Crystal & Space group & Theory & Birefringence & Refractive index \\
\hline
Sr$_3$CrO$_6$ & Cmc2$_1$, No. 36 & r²SCAN, of the electrons alone, at long wavelengths & 0.248 & 2.174 \\